Simulation summary

[HSE06 + transition-state theory with a kT/h prefactor] a Si dangling bond (backed by two Si and one O) near the interface of HfSiO4 on Si(001), 0.7 Å into the Si from interface 1, the upper (001) face of Si against HfSiO4, total charge +1, reaction: Si-H + H on an anion → bare Si + H2 (remark: one path at one site in one model; this method missed its lab check): log10 of the zero-point-corrected reverse rate per second (at 125 °C) = 11.0, log10 of the zero-point-corrected reverse rate per second (at 400 °C) = 12.0
[r²SCAN + transition-state theory with a kT/h prefactor] near-interface Si dangling bond backed by three Si, HfO2 on Si(001), 0.7 Å into the Si from interface 2, the lower (001) face of Si against HfO2, total charge 0, reaction: Si• + H2O → Si-OH + H (remark: one path at one site in one model; the bonds that change differ from those named; the released atom ends up bonded, not free; only one step of a longer route, starting from an intermediate; not checked against measurements): log10 of the zero-point-corrected reverse rate per second (at 125 °C) = -6.7, log10 of the zero-point-corrected reverse rate per second (at 400 °C) = 1.5
[HISS + transition-state theory with a kT/h prefactor] dangling orbital on arsenic back-bonded to one In and two Ga atoms close to where Al2O3 meets the In0.5Ga0.5As(110) surface, 1.0 Å into the In0.5Ga0.5As from interface 1, the upper (110) face of In0.5Ga0.5As against Al2O3, total charge 0, reaction: As• + NH3 → As-NH2 + H (remark: one path at one site in one model; the released atom ends up bonded, not free; an end point may not be fully relaxed; more than one step, with one saddle converged; not checked against measurements): log10 of the zero-point-corrected reverse rate per second (at 125 °C) = 1.6, log10 of the zero-point-corrected reverse rate per second (at 400 °C) = 6.4
[RPBE + transition-state theory with a kT/h prefactor] a Ge dangling bond (backed by two Ge and one O) near the interface of HfO2 on Ge(001), 0.4 Å into the Ge from interface 2, the lower (001) face of Ge against HfO2, total charge 0, reaction: Ge-H → bare Ge + H on a nearby anion (remark: one path at one site in one model; not checked against measurements): log10 of the zero-point-corrected reverse rate per second (at 125 °C) = 2.2, log10 of the zero-point-corrected reverse rate per second (at 400 °C) = 6.8
[HSE06 + transition-state theory with a kT/h prefactor] threefold As with two Ga and one As neighbour, carrying a dangling bond, near the interface of Al2O3 on As-terminated GaAs(001), 1.6 Å into the GaAs from interface 2, the lower As-terminated (001) face of GaAs against Al2O3, total charge 0, reaction: As• + NH3 → As-NH2 + H (remark: one path at one site in one model; the released atom ends up bonded, not free; an end point may not be fully relaxed; more than one step, with one saddle converged; not checked against measurements): log10 of the zero-point-corrected reverse rate per second (at 125 °C) = -0.1, log10 of the zero-point-corrected reverse rate per second (at 400 °C) = 5.5
[RPBE + transition-state theory with a kT/h prefactor] Ge dangling bond bonded to two Si atoms and one Ge atom near the interface between SiO2 and fully relaxed Si0.25Ge0.75(001), 0.9 Å into the Si0.25Ge0.75 from interface 1, total charge 0, reaction: Ge• + H2O → Ge-OH + H (remark: one path at one site in one model; the released atom ends up bonded, not free; the products have a lower arrangement; not checked against measurements): log10 of the zero-point-corrected reverse rate per second (at 125 °C) = 9.0, log10 of the zero-point-corrected reverse rate per second (at 400 °C) = 10.8
[RPBE + transition-state theory with a kT/h prefactor] normal Si–Si bond in the vicinity of the Si0.5Ge0.5(001)/SiO2 interface (Si0.5Ge0.5 at the in-plane lattice constant of Si), 1.6 Å into the Si0.5Ge0.5 from interface 1, total charge 0, reaction: Si-Si + NH3 → Si-NH2 + H-Si (remark: one path at one site in one model; an end point may not be fully relaxed; not checked against measurements): log10 of the zero-point-corrected reverse rate per second (at 125 °C) = -5.7, log10 of the zero-point-corrected reverse rate per second (at 400 °C) = 2.1
[HSE06 + transition-state theory with a kT/h prefactor] near-interface Ge dangling bond (back bonds: 2 Ge, 1 O) in Al2O3 on Ge(001), 0.9 Å into the Ge from interface 1, the upper (001) face of Ge against Al2O3, total charge 0, reaction: Ge• + HF → Ge-F + H (remark: one path at one site in one model; the released atom ends up bonded, not free; the products have a lower arrangement; not checked against measurements): log10 of the zero-point-corrected reverse rate per second (at 125 °C) = 0.4, log10 of the zero-point-corrected reverse rate per second (at 400 °C) = 5.7
[HSE06 + transition-state theory with a kT/h prefactor] an O vacancy near the interface of SiO2 on the polar faces of GaN, 6.1 Å into the amorphous SiO2 from interface 1, the Ga face, (0001), of GaN against SiO2, total charge +1, reaction: Si-H-Si → Si-Si + H on a nearby anion (remark: one path at one site in one model; more than one step, with one saddle converged; the products have a lower arrangement; not checked against measurements): log10 of the zero-point-corrected reverse rate per second (at 125 °C) = 5.6, log10 of the zero-point-corrected reverse rate per second (at 400 °C) = 8.8
[r²SCAN+rVV10 + transition-state theory with a kT/h prefactor] GeO2/Ge(001) interface with a nearby oxygen vacancy, 0.6 Å into the amorphous GeO2 from interface 1, total charge 0, reaction: among the atoms of Ge-Ge + NH3, a step that breaks N-H and forms Ge-H (remark: one path at one site in one model; a more direct path may be much lower; an end point may not be fully relaxed; not checked against measurements): log10 of the zero-point-corrected reverse rate per second (at 125 °C) = 9.7, log10 of the zero-point-corrected reverse rate per second (at 400 °C) = 11.2
[LC-ωPBE + transition-state theory with a kT/h prefactor] near-interface Si dangling bond (back bonds: 2 Si, 1 O) in Al2O3 on Si(001), 0.6 Å into the Si from interface 2, the lower (001) face of Si against Al2O3, total charge 0, reaction: Si• + HF → Si-F + H (remark: one path at one site in one model; the released atom ends up bonded, not free; an end point may not be fully relaxed; more than one step, with one saddle converged; not checked against measurements): log10 of the zero-point-corrected reverse rate per second (at 125 °C) = -11.4, log10 of the zero-point-corrected reverse rate per second (at 400 °C) = -1.2
[r²SCAN + transition-state theory with a kT/h prefactor] unsaturated Si bond (backing atoms Ge, Ge, O) in the vicinity of the boundary between HfO2/SiO2 and Si0.75Ge0.25(001) constrained to the Si in-plane lattice parameter, 0.4 Å into the Si0.75Ge0.25 from interface 4, the lower (001) face of Si0.75Ge0.25 against SiO2, total charge 0, reaction: Si-H + H2S → Si-SH + H2 (remark: one path at one site in one model; the products have a lower arrangement; not checked against measurements): log10 of the zero-point-corrected reverse rate per second (at 125 °C) = 0.3, log10 of the zero-point-corrected reverse rate per second (at 400 °C) = 5.7
[r²SCAN+rVV10 + transition-state theory with a kT/h prefactor] O-vacancy defect near the interface of an amorphous HfO2 film on amorphous SiO2 (model #2), 2.6 Å into the amorphous HfO2 from interface 1, total charge 0, reaction: the O vacancy + H2 → 2 H on its cations (remark: one path at one site in one model; the products have a lower arrangement; not checked against measurements): log10 of the zero-point-corrected reverse rate per second (at 125 °C) = -17.4, log10 of the zero-point-corrected reverse rate per second (at 400 °C) = -4.8
[r²SCAN+rVV10 + transition-state theory with a kT/h prefactor] SiO2 on biaxially strained Si0.75Ge0.25(110) (in-plane lattice constant of Si), Si dangling bond (backed by three Si, a centre of the Pb family) near the interface, 0.9 Å into the Si0.75Ge0.25 from interface 1, total charge 0, reaction: Si• + NH3 → Si-NH2 + H (remark: one path at one site in one model; the bonds that change differ from those named; the released atom ends up bonded, not free; the products have a lower arrangement; not checked against measurements): log10 of the zero-point-corrected reverse rate per second (at 125 °C) = 11.0, log10 of the zero-point-corrected reverse rate per second (at 400 °C) = 12.0
[LC-ωPBE + transition-state theory with a kT/h prefactor] threefold-coordinated Si atom with one dangling bond and three O neighbours, near the interface between SiO2 and Si(001), 3.1 Å into the amorphous SiO2 from interface 1, total charge 0, reaction: Si• + HF → Si-F + H (remark: one path at one site in one model; the products have a lower arrangement; not checked against measurements): log10 of the zero-point-corrected reverse rate per second (at 125 °C) = -11.0, log10 of the zero-point-corrected reverse rate per second (at 400 °C) = -1.0
[RPBE + transition-state theory with a kT/h prefactor] an O vacancy near the interface of amorphous Al2O3 on amorphous SiO2, 6.1 Å into the amorphous SiO2 from interface 1, total charge 0, reaction: among the atoms of Si-Si + a free H atom, a step that forms Si-H (remark: one path at one site in one model; a more direct path may be much lower; may include a change elsewhere in the stack; not checked against measurements): log10 of the zero-point-corrected reverse rate per second (at 125 °C) = -25.0, log10 of the zero-point-corrected reverse rate per second (at 400 °C) = -9.3